PET-MAD-S 1.6 (machine-learned potential) run on ordered Ge0.75Si0.25 (space group P3m1) finished: E_form = 0.02 eV/atom